Simulation summary

Zn2Sc2O5 (Pca2_1, No. 29)
functional: DFT-r2SCAN
density: 4.83 g/cm³
energy above competing phases: 49 meV/atom
cohesive energy: 5.62 eV/atom

W2FePd (Pmm2, No. 25)
functional: DFT-r2SCAN
volume: 14.5 Å³ per atom

Sr2WO5 (P2_1/c, No. 14)
functional: DFT-r2SCAN
magnetic moment: 0.00 μB per atom

HfMoO4 (P2_1/c, No. 14)
functional: r2SCAN+U
largest atomic moment: 1.16 μB
magnetisation: 0.00 T
lead of parallel spins over the best other order: -3 meV per magnetic atom